First-principles data

1. monoclinic ZrO2 in P21/c, Mg on Zr's site next to a vacancy of O, charge +1, spin 1/2, on the O site with 3 Zr at a mean 2.09 Å, about C1 symmetry, nucleus: Zr with 7 O at 2.09 to 2.34 Å, 3.9 Å from the atom with the most spin: HSE06 (remark: this charge is never the stable one; the isotropic part is numerically unsure by about 3 MHz; the isotropic part lacks core polarization) isotropic hyperfine parameter a for zirconium-91 1.15 MHz